Computed values

* MoVS3Se (space group P3m1, no. 156), -3.6% biaxial strain in the (0001) plane: DFT (r2SCAN) density of states within about 0.2 eV of the Fermi level 0.166 states/eV per atom, spin polarisation near the Fermi level -40.49 %, largest spin moment on one atom 0.870 μB
* Cs2FCl (space group P4/mbm, no. 127): vdW-DF-C09 elastic constant C13 12.25 GPa, elastic constant C33 54.26 GPa, elastic constant C44 10.09 GPa, Poisson's ratio (Hill average) 0.280, longitudinal speed of sound in a polycrystal 2.967 km/s, transverse speed of sound in a polycrystal 1.640 km/s
* AuGaSSe (space group Cm, no. 8): r2SCAN+D3(BJ) lattice constant a 10.17 Å, lattice constant b 4.344 Å, lattice constant c 4.057 Å, density 7.027 g/cm³, mean distance to the nearest neighbour 2.383 Å, β of the conventional cell 94.73 °
* rock salt cesium fluoride (space group Fm-3m, no. 225), at 3 GPa: DFT (PBEsol) electron effective mass 0.56 m_e
* Hg6SSe5 (space group P3m1, no. 156): Stillinger-Weber (force field) shear modulus (Hill average) 19.61 GPa, Young's modulus (Hill average) 52.48 GPa, elastic constant C11 81.87 GPa, elastic constant C12 42.39 GPa, elastic constant C13 38.20 GPa, elastic constant C33 85.58 GPa
* TiSiC2 (space group P63mc), -1.5% uniaxial strain along [0001]: DFT (PBE) lattice constant a 3.202 Å, lattice constant c 10.56 Å, density 3.540 g/cm³, mean distance to the nearest neighbour 1.931 Å, shortest distance from Ti to its first shell of neighbours 2.001 Å, longest distance from Ti to its first shell of neighbours 2.061 Å
* ordered PbS0.25Se0.75 (space group Imma, no. 74): HSE03 calculated smallest direct gap 0.552 eV
* Ti2MoMn (space group P2/m, no. 10): DFT (PBE) density 7.002 g/cm³, mean distance to the nearest neighbour 2.568 Å, lattice constant a 2.776 Å, lattice constant b 4.148 Å, lattice constant c 5.134 Å, β of the conventional cell 98.34 °